Simulation summary

crystal, system, theory, remark, result
amorphous InGaZnO4, "O atom (bonded to 1 In and 2 Ga; to 1 In, 2 Ga and 1 Zn without the defect; 2.49 Å from the defect) at an O vacancy (charge 0; the missing O was bonded to 2 In, 1 Ga and 1 Zn; nearest metals In at 2.0 Å, In at 2.1 Å, Ga at 2.4 Å, Zn at 2.4 Å and In at 3.2 Å)", HSE06 on r2SCAN geometries, such values missed their lab check; a learned potential made the glass, ¹⁷O NMR quadrupolar coupling parameter C_Q 4.46 MHz
amorphous In-Ga-Zn oxide (In:Ga:Zn = 1:1:2), "O atom (of a hydroxyl; neighbours Ga at 1.90 Å (which has 4 O), Zn at 2.07 Å (5 O); H at 0.978 Å; 0.98 Å from the defect) at interstitial H (charge +1; as a hydroxyl; nearest metals Ga at 2.4 Å, Zn at 2.6 Å, Zn at 2.8 Å, Ga at 2.8 Å and In at 3.0 Å)", r2SCAN, such values missed their lab check; a learned potential made the glass, ¹⁷O NMR quadrupolar coupling parameter C_Q -5.66 MHz; quadrupolar asymmetry parameter ηQ 0.82
amorphous indium gallium oxide with an atomic In:Ga ratio of 3:1, "O atom (bonded to 2 In and 1 Ga; 2.77 Å from the defect) at an O vacancy holding one H (charge +1; as H on metal; the missing O was bonded to 1 In and 2 Ga; nearest metals Ga at 1.7 Å, In at 2.2 Å, Ga at 2.4 Å, Ga at 2.7 Å and Ga at 3.5 Å)", r2SCAN, such values missed their lab check; a learned potential made the glass, ¹⁷O NMR quadrupolar coupling parameter C_Q 5.30 MHz; quadrupolar asymmetry parameter ηQ 0.63
amorphous InGaZnO_x (In/Ga/Zn molar ratio 4/2/3), "O atom (neighbours Zn at 2.05 Å (which has 4 O), In at 2.14 Å (5 O), In at 2.17 Å (6 O), In at 2.27 Å (5 O); 2.54 Å from the defect) at an O vacancy (charge 0; the missing O was bonded to 3 In and 1 Zn; nearest metals In at 1.7 Å, In at 2.1 Å, Zn at 2.4 Å, In at 2.7 Å and Zn at 3.1 Å)", HSE06 on r2SCAN geometries, such values missed their lab check; a learned potential made the glass; it may ionize in a larger cell, ¹⁷O NMR quadrupolar coupling parameter C_Q -2.66 MHz; quadrupolar asymmetry parameter ηQ 0.61
amorphous indium zinc oxide with an atomic In:Zn ratio of 1:3, "O atom (bonded to 4 Zn at 1.94 to 2.32 Å), quenched, defect-free, sample ID 4", r2SCAN with semicore states, such values missed their lab check; a learned potential made the glass, ¹⁷O NMR quadrupolar coupling parameter C_Q -2.13 MHz
amorphous indium zinc oxide with an atomic In:Zn ratio of 1:1, "O atom (bonded to 1 In and 3 Zn; 2.95 Å from the defect) at an O vacancy (charge 0; the missing O was bonded to 1 In and 3 Zn; nearest metals In at 1.7 Å, Zn at 1.7 Å, Zn at 1.7 Å, Zn at 2.6 Å and Zn at 3.3 Å)", r2SCAN, "such values missed their lab check; a learned potential made the glass; the sign means little, as η is near 1", ¹⁷O NMR quadrupolar coupling parameter C_Q 3.01 MHz; quadrupolar asymmetry parameter ηQ 0.90
non-crystalline In2O3, "O atom (bonded to 4 In; 3.17 Å from the defect) (the lower in coupling of 2 such) at an O vacancy (charge +2; the missing O was bonded to 3 In; nearest metals In at 2.2 Å, In at 2.4 Å, In at 2.6 Å, In at 3.2 Å and In at 3.6 Å)", HSE06 on r2SCAN geometries, such values missed their lab check; a learned potential made the glass, ¹⁷O NMR quadrupolar coupling parameter C_Q -3.43 MHz
amorphous Ga-Zn oxide (Ga:Zn = 2:1), "O atom (bonded to 2 Ga and 1 Zn; 3.78 Å from the defect) at an O vacancy holding one H (charge -1; as H on metal; the missing O was bonded to 3 Ga; nearest metals Ga at 1.4 Å, Ga at 1.6 Å, Ga at 2.2 Å, Ga at 3.4 Å and Zn at 3.4 Å)", r2SCAN, "such values missed their lab check; a learned potential made the glass; metals trap two of the electrons, and in HSE06 such forms are almost never as stable as charge +1", ¹⁷O NMR quadrupolar coupling parameter C_Q 5.10 MHz; quadrupolar asymmetry parameter ηQ 0.66
amorphous InGaZnO_x (In/Ga/Zn molar ratio 1/2/1), "O atom (bonded to 1 In, 1 Ga and 2 Zn; 3.14 Å from the defect) at interstitial H (charge -1; as H on metal; nearest metals Zn at 1.7 Å, Ga at 1.9 Å, Zn at 2.6 Å, Ga at 2.9 Å and In at 3.0 Å)", HSE06 on r2SCAN geometries, such values missed their lab check; a learned potential made the glass; usually not the lowest form at this charge; includes a lasting rearrangement of the glass, ¹⁷O NMR quadrupolar coupling parameter C_Q 2.16 MHz
amorphous InGaZnO_x (In/Ga/Zn molar ratio 5/1/3), "O atom (bonded to 3 In and 1 Zn; 3.12 Å from the defect) (the higher in coupling of 2 such) at an O vacancy holding one H (charge +1; as H on metal; the missing O was bonded to 3 In and 1 Zn; nearest metals In at 2.0 Å, In at 2.4 Å, In at 2.5 Å, Zn at 2.9 Å and In at 3.4 Å)", LAK on r2SCAN geometries, such values missed their lab check; a learned potential made the glass; the structure isn't a minimum in HSE06, ¹⁷O NMR quadrupolar coupling parameter C_Q 1.34 MHz
amorphous InGaZnO_x (In/Ga/Zn molar ratio 10/1/1), "O atom (bonded to 3 In; 3.21 Å from the defect) at interstitial H (charge -1; as a hydroxyl; nearest metals Ga at 2.4 Å, In at 2.8 Å, In at 3.0 Å, In at 3.1 Å and In at 3.1 Å)", r2SCAN, "such values missed their lab check; a learned potential made the glass; metals trap two of the electrons, and in HSE06 such forms are almost never as stable as charge +1; includes a lasting rearrangement of the glass", ¹⁷O NMR quadrupolar coupling parameter C_Q 4.99 MHz; quadrupolar asymmetry parameter ηQ 0.38
amorphous indium gallium oxide with an atomic In:Ga ratio of 1:1, "O atom (of a hydroxyl; neighbours Ga at 1.95 Å (which has 5 O), In at 2.09 Å (6 O), In at 2.49 Å (6 O); H at 0.971 Å; 0.97 Å from the defect) at interstitial H (charge +1; as a hydroxyl; nearest metals Ga at 2.5 Å, Ga at 2.6 Å, In at 2.7 Å, In at 3.0 Å and In at 3.0 Å)", LAK on r2SCAN geometries, such values missed their lab check; a learned potential made the glass, ¹⁷O NMR quadrupolar coupling parameter C_Q -6.92 MHz; quadrupolar asymmetry parameter ηQ 0.56
amorphous Ga2O3, "O atom (bonded to 3 Ga at 1.85 to 1.93 Å) (the lower in coupling of 2 such), defect-free, quenched sample 3", r2SCAN, such values missed their lab check; a learned potential made the glass, ¹⁷O NMR quadrupolar coupling parameter C_Q 5.47 MHz; quadrupolar asymmetry parameter ηQ 0.27
amorphous InGaZnO_x (In/Ga/Zn molar ratio 4/1/1), "O atom (bonded to 2 In and 1 Ga at 1.84 to 2.07 Å), quenched, defect-free, sample ID 2", HSE06 on r2SCAN geometries, such values missed their lab check; a learned potential made the glass, ¹⁷O NMR quadrupolar coupling parameter C_Q 5.49 MHz
amorphous InGaZnO_x (In/Ga/Zn molar ratio 2/1/1), "O atom (bonded to 1 In, 1 Ga and 1 Zn at 1.82 to 2.14 Å), quenched, defect-free, sample ID 5", r2SCAN, such values missed their lab check; a learned potential made the glass, ¹⁷O NMR quadrupolar coupling parameter C_Q 4.44 MHz; quadrupolar asymmetry parameter ηQ 0.89
amorphous InGaZnO_x (In/Ga/Zn molar ratio 2/1/2), "O atom (bonded to 2 In, 1 Ga and 1 Zn at 1.88 to 2.32 Å), quenched, defect-free, sample ID 3", r2SCAN with semicore states, such values missed their lab check; a learned potential made the glass, ¹⁷O NMR quadrupolar coupling parameter C_Q 3.11 MHz
amorphous In-Ga-Zn oxide (In:Ga:Zn = 1:3:2), "O atom (bonded to 1 Ga and 2 Zn at 1.80 to 1.94 Å) (the lower in coupling of 2 such), defect-free, quenched sample 4", r2SCAN, such values missed their lab check; a learned potential made the glass, ¹⁷O NMR quadrupolar coupling parameter C_Q 5.11 MHz; quadrupolar asymmetry parameter ηQ 0.34
amorphous indium gallium oxide with an atomic In:Ga ratio of 1:2, "O atom (bonded to 1 In and 2 Ga; 3.52 Å from the defect) at an O vacancy holding one H (charge +1; as H on metal; the missing O was bonded to 4 In; nearest metals In at 2.1 Å, In at 2.2 Å, In at 2.3 Å, Ga at 3.3 Å and In at 3.6 Å)", LAK on r2SCAN geometries, such values missed their lab check; a learned potential made the glass, ¹⁷O NMR quadrupolar coupling parameter C_Q 5.89 MHz
amorphous InGaZnO_x (In/Ga/Zn molar ratio 2/1/3), "O atom (bonded to 1 In, 1 Ga and 2 Zn; 2.82 Å from the defect) at interstitial H (charge +1; as a hydroxyl; nearest metals Zn at 2.5 Å, Zn at 2.5 Å, In at 2.7 Å, Zn at 2.7 Å and In at 3.0 Å)", LAK on r2SCAN geometries, "such values missed their lab check; a learned potential made the glass; the sign means little, as η is near 1", ¹⁷O NMR quadrupolar coupling parameter C_Q -3.39 MHz
amorphous indium gallium oxide with an atomic In:Ga ratio of 1:5, "O atom (bonded to 1 In and 2 Ga; 2.64 Å from the defect) at an O vacancy holding one H (charge -1; as H on metal; the missing O was bonded to 3 Ga; nearest metals Ga at 1.6 Å, In at 1.8 Å, Ga at 2.1 Å, Ga at 3.1 Å and Ga at 3.4 Å)", LAK on r2SCAN geometries, "such values missed their lab check; a learned potential made the glass; metals trap two of the electrons, and in HSE06 such forms are almost never as stable as charge +1; the sign means little, as η is near 1", ¹⁷O NMR quadrupolar coupling parameter C_Q -5.08 MHz
amorphous InGaZnO_x (In/Ga/Zn molar ratio 5/1/6), "O atom (bonded to 1 In and 3 Zn at 1.94 to 2.08 Å), quenched, defect-free, sample ID 3", r2SCAN with semicore states, such values missed their lab check; a learned potential made the glass, ¹⁷O NMR quadrupolar coupling parameter C_Q -1.92 MHz
amorphous InGaZnO_x (In/Ga/Zn molar ratio 1/3/6), "O atom (bonded to 2 Ga and 2 Zn; 3.80 Å from the defect) at interstitial H (charge -1; as H on metal; nearest metals Ga at 1.7 Å, Zn at 1.8 Å, Ga at 2.2 Å, Ga at 2.6 Å and In at 3.5 Å)", LAK on r2SCAN geometries, such values missed their lab check; a learned potential made the glass; usually not the lowest form at this charge, ¹⁷O NMR quadrupolar coupling parameter C_Q 3.53 MHz
amorphous InGaZnO_x (In/Ga/Zn molar ratio 2/3/1), "O atom (bonded to 1 In and 2 Ga; 2.57 Å from the defect) at an O vacancy (charge +2; the missing O was bonded to 1 In and 2 Ga; nearest metals In at 2.1 Å, Ga at 2.3 Å, Ga at 2.5 Å, Ga at 2.6 Å and Ga at 3.5 Å)", LAK on r2SCAN geometries, such values missed their lab check; a learned potential made the glass, ¹⁷O NMR quadrupolar coupling parameter C_Q 3.98 MHz
amorphous InGaZnO_x (In/Ga/Zn molar ratio 3/1/2), "O atom (bonded to 3 In and 1 Zn at 2.04 to 2.41 Å), quenched, defect-free, sample ID 4", r2SCAN, such values missed their lab check; a learned potential made the glass, ¹⁷O NMR quadrupolar coupling parameter C_Q 3.22 MHz; quadrupolar asymmetry parameter ηQ 0.57
amorphous indium zinc oxide with an atomic In:Zn ratio of 5:1, "O atom (bonded to 3 In and 1 Zn; 3.20 Å from the defect) at an O vacancy holding one H (charge +1; as H on metal; the missing O was bonded to 4 In; nearest metals In at 2.0 Å, In at 2.2 Å, In at 2.8 Å, In at 3.0 Å and In at 3.6 Å)", r2SCAN, "such values missed their lab check; a learned potential made the glass; the sign means little, as η is near 1", ¹⁷O NMR quadrupolar coupling parameter C_Q -2.71 MHz; quadrupolar asymmetry parameter ηQ 0.90